the reaction CH3C* → CH3* + C* on Al-terminated NiAl(100) by r2SCAN+rVV10//rev-vdW-DF2 (remark: not checked against measurements) → Δ_rE for separately adsorbed species -0.79 eV
formation of SiH3(OH) and Ti(OH)2(OSiH3)2 from H2O and Ti(OH)(OSiH3)3 in aqueous solution, purely implicit solvation in pure water, undissociated molecules at 1 M by LC-ωPBE-D3(BJ)/SMD//B3LYP-D4 (remark: checked against only a few measurements) → ΔG_rxn at 25 °C 14.4 kJ/mol
GaN, defect pair of a Fe-on-Ga substitution and interstitial N, charge +2, spin 2, about C1 symmetry, nucleus: Ga with 4 N at 1.93 to 1.96 Å, 3.18 Å from the atom with the most spin by r2SCAN on HSE06 geometries (remark: may be spin-contaminated; the isotropic part lacks core polarization; in a test radical the isotropic part was over 25% off the all-electron value) → A_iso(⁶⁹Ga) 8.89 MHz, b(⁶⁹Ga) (axial hf term, A∥ = a + 2b) 1.29 MHz
(2×1) Ge(100) with H on every dimer atom, one each, after 3.1 nm⁻² of the H is displaced by F, reaction H(surface) + HF(g) → F(surface) + H2(g), surface unit cell of 1.28 nm² by RPA@PBEsol//r2SCAN+rVV10 (remark: r2SCAN+rVV10 missed its lab check on metals) → mean reaction energy between zero coverage and this coverage -0.31 eV